β-FeB [Pnma]; r2SCAN; formation energy from the elements -0.25 eV per atom; vs experiment: formation enthalpy = -71.13 kJ/mol (298 K)